Computed values

Calculations on As substituting for Ga near the pseudomorphic In<sub>0.5</sub>Ga<sub>0.5</sub>As/InP(001) interface (8.1 Å from the interface 1 plane, in In<sub>0.5</sub>Ga<sub>0.5</sub>As, coordinated to 4 As) with TASK (remark: one site in one model; the same calculation in HSE06 missed its lab check) yield an effective Hubbard correlation energy U of the defect at charge +1 of 0.32 eV. With TASK, we obtain for In_i near the amorphous SiO<sub>2</sub>/amorphous InGaZnO<sub>4</sub> interface, model 2 (0.6 Å from interface 1 in a-SiO<sub>2</sub>, bonded to 6 O for q = +3 and to 6 O for q = +1) (remark: one site in one model; includes a wider rearrangement of the stack; not converged with the cell's size; the same calculation in HSE06 missed its lab check) an effective Hubbard correlation energy U of the defect at charge +2 of -1.13 eV. With DFT-r2SCAN, we obtain for an O vacancy near the interface of a Hf<sub>0.5</sub>Zr<sub>0.5</sub>O<sub>2</sub> and SiO<sub>2</sub> bilayer on Si(001), Hf<sub>0.5</sub>Zr<sub>0.5</sub>O<sub>2</sub> outermost (0.9 Angstrom into the amorphous SiO<sub>2</sub> layer from interface 2, the first SiO<sub>2</sub>–Hf<sub>0.5</sub>Zr<sub>0.5</sub>O<sub>2</sub> interface, site bonded to 1 Si + 1 Zr) (remark: one site in one model; includes a wider rearrangement of the stack; the same calculation in HSE06 missed its lab check) an effective Hubbard correlation energy U of the defect at charge +1 of -3.10 eV. Calculations on near-interfacial oxygen vacancy in the HfO<sub>2</sub>/GaAs(110) system (2.0 Å into the amorphous HfO<sub>2</sub> from interface 1, the upper (110) face of GaAs against HfO<sub>2</sub>, at a site bonded to 3 hafnium atoms) with DFT-HSE06 (remark: one site in one model; a lower structure may be missing; this method missed its lab check) yield an effective Hubbard correlation energy U of the defect at charge +1 of 0.25 eV. Calculations on Fe on Si's site near the interface of pseudomorphic Si0.75Ge0.25 on Si(001) (2.1 Å from the interface 1 plane, in Si<sub>0.75</sub>Ge<sub>0.25</sub>, coordinated to 4 Si) with DFT-HSE06 (remark: one site in one model) yield an effective Hubbard correlation energy U of the defect at charge 0 of 0.31 eV and an effective Hubbard correlation energy U of the defect at charge -1 of 0.68 eV. Calculations on Si on C's site near the interface of SiO2 on 4H-SiC(1-100) (0.7 Å into the 4H-SiC from interface 1, at a site bonded to 4 Si) with TASK (remark: one site in one model; includes a wider rearrangement of the stack; a charge may be bound only by the small cell; the same calculation in HSE06 missed its lab check) yield an effective Hubbard correlation energy U of the defect at charge +1 of 0.00 eV. With DD-PBE0, we obtain for interstitial O in amorphous InGaZnO4 of low density (5.53 g/cm³) (at a site where it rests at charge 0 as a peroxide ion, with O bonded to Ga at 1.87 Å, Zn at 1.95 Å, and O bonded to Zn at 1.96 Å, Zn at 2.19 Å) (remark: a learned potential made the glass; not checked against measurements, and a related check on crystals missed; a single hole may be bound too weakly; one site in one model; includes a lasting rearrangement of the glass) an effective U of the defect of -0.24 eV. With HISS, we obtain for a Ge vacancy defect near the (001) Ge/GeO<sub>2</sub> interface (0.9 Å into the Ge from interface 1, at a site bonded to 2 Ge + 2 O) (remark: one site in one model; the defect moves or rebonds away from this site; includes a wider rearrangement of the stack; the carrier is trapped on other atoms nearby; not converged with the cell's size; the same calculation in HSE06 missed its lab check) an effective Hubbard correlation energy U of the defect at charge -1 of -0.84 eV. With DFT-r2SCAN, we obtain for an N vacancy near the interface of SiO2 on Si3N4 (model 2) (2.2 Å into the amorphous Si3N4 from interface 2, at a site bonded to 3 Si) (remark: one site in one model; the same calculation in HSE06 missed its lab check) an effective Hubbard correlation energy U of the defect at charge 0 of -0.29 eV and an effective Hubbard correlation energy U of the defect at charge -1 of 1.73 eV. With HISS, we obtain for an O vacancy near the interface of amorphous Al2O3 on amorphous SiO2 (3.2 Å into the amorphous Al2O3 from interface 2, at a site bonded to 3 Al) (remark: one site in one model; not converged with the cell's size; the same calculation in HSE06 missed its lab check) an effective Hubbard correlation energy U of the defect at charge 0 of 2.78 eV. With TASK, we obtain for O interstitial near the amorphous Al<sub>2</sub>O<sub>3</sub>/amorphous In<sub>3</sub>GaZn<sub>2</sub>O<sub>8</sub> interface (1.3 Å deep in the amorphous Al<sub>2</sub>O<sub>3</sub> measured from interface #1, number of bonds: 2 to O for charge +2 e, 3 to Al for charge -2 e) (remark: one site in one model; includes a wider rearrangement of the stack; the defect moves or rebonds away from this site; not converged with the cell's size; its depth differs with its charge; the same calculation in HSE06 missed its lab check) an effective Hubbard correlation energy U of the defect at charge 0 of 0.31 eV and an effective Hubbard correlation energy U of the defect at charge -1 of -0.09 eV. With HISS, we obtain for O-vacancy defect near the interface of an amorphous La<sub>2</sub>O<sub>3</sub> film on amorphous HfO<sub>2</sub> (interface 1, depth 3.5 Å into a-La<sub>2</sub>O<sub>3</sub>, 4 lanthanum neighbors) (remark: one site in one model; includes a wider rearrangement of the stack; not converged with the cell's size; the same calculation in HSE06 missed its lab check) an effective Hubbard correlation energy U of the defect at charge 0 of 0.68 eV and an effective Hubbard correlation energy U of the defect at charge -1 of -0.28 eV. Calculations on an Al vacancy close to the SiO<sub>2</sub>/Al<sub>0.25</sub>Ga<sub>0.75</sub>N interface for the two polar orientations of Al<sub>0.25</sub>Ga<sub>0.75</sub>N (0.6 Å into the Al0.25Ga0.75N from interface 1, the metal face, (0001), of Al0.25Ga0.75N against SiO2, at a site bonded to 3 N + 1 O) with HISS (remark: one site in one model; the same calculation in HSE06 missed its lab check) yield an effective Hubbard correlation energy U of the defect at charge -2 of 0.83 eV. Calculations on interstitial O near the interface of amorphous HfO2 on amorphous InGa3Zn2O8 (0.3 Å into the amorphous InGa3Zn2O8 from interface 1, bonded to 1 O + 2 Zn at charge +1, bonded to 2 Hf + 2 Zn at charge -2) with DFT-r2SCAN (remark: one site in one model; includes a wider rearrangement of the stack; not converged with the cell's size; the same calculation in HSE06 missed its lab check) yield an effective Hubbard correlation energy U of the defect at charge 0 of 0.61 eV. Calculations on a Ga vacancy near the interface of SiO2 on GaN(1-100) (6.2 Å into the GaN from interface 2, at a site bonded to 4 N) with DFT-r2SCAN (remark: one site in one model; a broken-symmetry spin state; the same calculation in HSE06 missed its lab check) yield an effective Hubbard correlation energy U of the defect at charge 0 of 0.91 eV. Calculations on Ga on Hf's site near the interface of amorphous HfO2 on amorphous In3GaZn2O8 (2.0 Å into the amorphous HfO2 from interface 2, at a site bonded to 7 O) with TASK (remark: one site in one model; involves a charge at which the stack's own anions bond to each other; the same calculation in HSE06 missed its lab check) yield an effective Hubbard correlation energy U of the defect at charge 0 of -0.71 eV. Calculations on H interstitial near the a-SiO<sub>2</sub>/β-Ga<sub>2</sub>O<sub>3</sub>(-201) interface (1.6 Å deep in the amorphous SiO<sub>2</sub> measured from interface #2, number of bonds: 1 to O for charge +1 e, 1 to Ga for charge -1 e) with DFT-r2SCAN (remark: one site in one model; the H stays a proton, with its electrons on the stack's own atoms; its depth differs with its charge; the same calculation in HSE06 missed its lab check) yield an effective Hubbard correlation energy U of the defect at charge 0 of -4.17 eV. With HISS, we obtain for an O vacancy near the interface of amorphous La2O3 on amorphous SiO2 (2.2 Å into the amorphous La2O3 from interface 2, at a site bonded to 4 La) (remark: one site in one model; a nearby site is lower; a lower state of another sort isn't counted; not converged with the cell's size; a lower structure may be missing; the same calculation in HSE06 missed its lab check) an effective Hubbard correlation energy U of the defect at charge +1 of 0.15 eV. With TASK, we obtain for interstitial H near the interface of amorphous Al2O3 on SnO(001) (0.0 Å into SnO from interface 1, charge +1 configuration bonded to 1 O, charge -1 configuration bonded to 1 Sn) (remark: one site in one model; includes a wider rearrangement of the stack; the H stays a proton, with its electrons on the stack's own atoms; the same calculation in HSE06 missed its lab check) an effective Hubbard correlation energy U of the defect at charge 0 of -0.68 eV. With DFT-r2SCAN, we obtain for As on Si's site near the interface of SiO2 on Si(001) (model 3) (interface 2, depth 1.6 Å into a-SiO<sub>2</sub>, 4 oxygen neighbors) (remark: one site in one model; not converged with the cell's size; the same calculation in HSE06 missed its lab check) an effective Hubbard correlation energy U of the defect at charge 0 of 0.46 eV. With DFT-r2SCAN, we obtain for V_Ga close to the coherent Al<sub>0.25</sub>Ga<sub>0.75</sub>N/GaN(0001) heterointerface, Al<sub>0.25</sub>Ga<sub>0.75</sub>N strained to GaN (1.6 Å from interface 1 toward the Al<sub>0.25</sub>Ga<sub>0.75</sub>N interior, Ga-face ((0001)) GaN abutting Al<sub>0.25</sub>Ga<sub>0.75</sub>N, 4 N neighbour shell) (remark: one site in one model; the same calculation in HSE06 missed its lab check) an effective Hubbard correlation energy U of the defect at charge -1 of 0.36 eV and an effective Hubbard correlation energy U of the defect at charge -2 of 0.46 eV. With DFT-r2SCAN, we obtain for O-vacancy defect near the interface of an amorphous ZrO<sub>2</sub> film on amorphous SiO<sub>2</sub> (z = 0.6 Å into a-ZrO<sub>2</sub> (z = 0 at interface 2), bonding neighbors: 1 Si, 2 Zr) (remark: one site in one model; includes a wider rearrangement of the stack; not converged with the cell's size; the same calculation in HSE06 missed its lab check) an effective Hubbard correlation energy U of the defect at charge -1 of 0.21 eV. Calculations on a single O vacancy in the near-interface region of an amorphous Al<sub>2</sub>O<sub>3</sub>/(-201)-oriented β-Ga<sub>2</sub>O<sub>3</sub> structure (interface 1, depth 3.7 Å into a-Al<sub>2</sub>O<sub>3</sub>, 3 aluminum neighbors) with TASK (remark: one site in one model; a lower structure may be missing; the same calculation in HSE06 missed its lab check) yield an effective Hubbard correlation energy U of the defect at charge +1 of -0.13 eV.